Computed values

A hafnium-for-zinc substitution (HfZn) in cubic ZnTe was studied in DD-RSH-CAM, where its dNN(Hf–Zn) at q = -1 equals 2.70 angstrom, its magnitude of the Hf displacement from its lattice site for defect charge -1 equals 0.30 angstrom, its dNN(Hf–Te) at q = -2 equals 2.66 angstrom and its magnitude of the Hf displacement from its lattice site for defect charge -2 equals 0.65 angstrom.